HfCl4 on mono-H-terminated Si(100)-(2×1), both dimer atoms carrying one H each, molecularly adsorbed at 0.85 per nm²
functional: HSE06-D3//r2SCAN+rVV10
remark: not checked against measurements
ΔE_ads (negative means binding): -0.69 eV

hydroxylated bixbyite In2O3(111), with 3.4 bridging OH per nm², surface In atom (bonded to 5 O, and to S of the adsorbate; 1.4 Å below the adsorbate-free surface's top heavy atom; one of 2 alike) beside the adsorbed product of the step OH* + EtSH → SEt* + H2O, coverage 0.56 per nm²
functional: r2SCAN on r2SCAN+rVV10 geometries
remark: the product may have lower forms
ground-state q_Bader(In): 1.85 e
QTAIM charge of In in the presence of the core hole, including the hole's charge: 2.23 e
full span of initial-state In 3d5/2 XPS shifts within the set of like atoms (highest − lowest): 0.15 eV

transition state of the gas-phase reaction HN(CH3)2 + Si(OH)3(Si(OH)3) → SiH(OH)3 + Si(OH)3(N(CH3)2), singlet path, step 1 of 2; second reactant: a molecular model of an oxygen vacancy, which is an Si-Si bond; surface modeled: silica
functional: ωB97X-D3(BJ)
r(H–N) of the scissile bond: 1.03 angstrom
H–N Mayer BO (bond cleaved in the reaction): 0.88
length of the silicon–silicon bond that breaks during the reaction: 3.00 angstrom
bond order (Mayer) of the cleaving Si–Si bond: 0.47
d(H–Si) for the bond formed by the reaction: 2.51 angstrom
hydrogen-silicon bond order from Mayer analysis for the bond that the reaction forms: 0.00

one Mo atom on free-standing monolayer 1T-SnS2 with two S vacancies, one in each face and as close as they can be
functional: RPBE on r2SCAN+rVV10 geometries
remark: the same calculation in r2SCAN+rVV10 missed its lab check
energy at the top of the pass-through barrier, relative to the atom far from the sheet: -3.29 eV
energy at the top of the pass-through path measured from the adatom state on the pristine monolayer: 0.37 eV

single Ir adatom on free-standing pristine graphene under 2% biaxial tensile strain
functional: RPBE on r2SCAN+rVV10 geometries
remark: the same calculation in r2SCAN+rVV10 missed its lab check
binding energy at the global-minimum site with respect to the free atom, positive if bound: 0.77 eV
energy at the top of the pass-through barrier, relative to the atom far from the sheet: 5.92 eV

Ag (Fm-3m), F migration by the interstitial mechanism, path: the lowest for long-range travel
functional: PBEsol
remark: this method missed its lab check
minimum eigenvalue of ΔP_ij = P_ij(saddle) − ⟨P_ij(ground state)⟩, averaged over orientations, P being the elastic dipole tensor (positive for expansion): -3.1 eV
intermediate principal component of the activation elastic dipole, saddle point minus orientation-averaged ground state (positive if it expands the crystal): 3.8 eV
highest principal value of the activation elastic dipole tensor (saddle point minus orientation-averaged ground state, positive for expansion): 3.8 eV

[Cu(C2H2N3)2]⁻ dissolved in water, linear, singlet, ligand bound by 2 ring N; ligand, in any protonation state: 1,2,4-triazole
functional: B3LYP-D4/C-PCM with no outer waters
copper–ring nitrogen bond length: 1.880 angstrom

amorphous oxide of In and Zn in the atomic ratio 2:1, O atom (of a hydroxyl; neighbours Zn at 2.00 Å (which has 4 O), In at 2.18 Å (6 O), In at 2.26 Å (6 O); H at 1.011 Å; 1.01 Å from the defect) at interstitial H (charge +1; as a hydroxyl; nearest metals Zn at 2.3 Å, In at 2.6 Å, In at 2.7 Å, In at 2.8 Å and In at 2.8 Å)
functional: LAK ΔSCF on r2SCAN geometries
remark: a learned potential made the glass; without the cell's charged background, about 0.2 eV higher per unit of positive charge
core-electron binding energy shift ΔCEBE of O 1s from the O mean in the defect-free film: 1.40 eV

reaction CH2C* + O* → CHC* + OH* on the Cu(111) surface
functional: harmonic transition-state theory on r2SCAN+rVV10//rev-vdW-DF2
remark: the same calculation in rev-vdW-DF2 missed its lab check on barriers
lg(k_f/s⁻¹) at 200 °C, site-normalised, unit coverages: 5.6
lg(k_f/s⁻¹) at 300 °C, site-normalised, unit coverages: 6.9
lg(k_f/s⁻¹) at 400 °C, site-normalised, unit coverages: 7.8
300 °C reverse rate constant per site at unit coverages, log10(k/s⁻¹): 3.0

a-InGaZnO (In:Ga:Zn = 5:1:3), O atom (bonded to 4 In; 3.83 Å from the defect) at interstitial H (charge +1; as a hydroxyl; nearest metals Zn at 2.3 Å, In at 2.6 Å, In at 2.7 Å, In at 2.7 Å and Zn at 3.0 Å)
functional: HSE06 on r2SCAN geometries
remark: such values missed their lab check; a learned potential made the glass
oxygen-17 quadrupolar coupling C_Q: 2.77 MHz

gaseous NF2, name: nitrogen difluoride
functional: ωB97M-V without VV10//ωB97X-D3(BJ)
remark: not checked against measurements
mean static electronic polarizability volume α′: 2.20 Å³

antiparallel bilayer PtS2 with AbC AcB stacking, P = 4 GPa along the layer normal, ABC notation starting at the bottom, uppercase for anion sites
functional: HSE06-D3(BJ) on r2SCAN+rVV10 geometries
remark: not checked against measurements
potential step ΔV (upper minus lower vacuum): 163.7 mV

C at the coincidence interface of Ir(111) with Si-terminated 3C-SiC(111), one solute atom per 0.77 nm², matched at 4:3 surface cells, rotated by 30°, SiC strained by 1.9% and 1.9%
functional: r2SCAN
remark: this method missed its lab check; an idealized interface, with no sites tried inside the SiC; the conductor would break within itself first
Rice-Wang change in cleavage work per impurity atom (negative when embrittling), impurity left on the Ir side of the cleaved interface: -1.50 eV
solute-induced change in work of separation, with the solute on the Ir side after fracture: -0.31 J m-2

LaCl3(10-10) slab, reaction La(CO)2* + 3 Cl* → La vacancy + LaCl3(CO)2(g) at a top La atom (originally bonded to 8 Cl), lateral cell area of 1.96 nm²
functional: RPBE//r2SCAN+rVV10
remark: not checked against measurements; a state may be metastable
ΔE_des of the etch product: 1.51 eV

monoclinic HZO (HfZrO4) (Pc), O vacancy complexed with N incorporated on the O sublattice, ordered alloy, lowest-energy configuration for each charge state
functional: HSE06
remark: not checked against measurements
defect relaxation volume for q = 0: 0.3 Å³

gas-phase reaction MoCl3(NMe2)2 → MoCl2(NMe2)2 + Cl
functional: a collision-limit estimate on ωB97M-V//PBE0-D3(BJ)
remark: not checked against measurements; a ground state's spin is unsure
maximum possible log10 k∞ at 200 °C, k∞ in s⁻¹: -12.7
maximum possible log10 k∞ at 300 °C, k∞ in s⁻¹: -7.7
maximum possible log10 k∞ at 400 °C, k∞ in s⁻¹: -4.2